r2SCAN+rVV10 gives SnHfTe₃ in Pnma a shear modulus of 15 GPa and an E of 37 GPa. perturbation theory (r2SCAN) gives Sc₂CaTe₄ in P2/m an ε∞ (AMSET input) of 8.9. r2SCAN+U gives Sr2CoSi2O7 in P-421m a bulk modulus B of 96 GPa. DFT-r2SCAN gives tin tungstate (SnWO₄) in Pna2₁ a net spin moment of 0.00 μB/atom. DFT-r2SCAN predicts that SnAlMg in I4/mmm has a bulk modulus B of 54 GPa. DFT-r2SCAN gives Pt3Au in Pm-3m a calculated bandgap of 0.00 eV. r2SCAN+rVV10 gives the (010) surface of YSe5 in Cmcm a work function of 6.04 eV. DFT-r2SCAN predicts that the (211) surface plane of cadmium diarsenide (CdAs₂) in I4₁22 (remark: perhaps lowered by a distortion) has a surface energy per unit area of 0.52 J/m².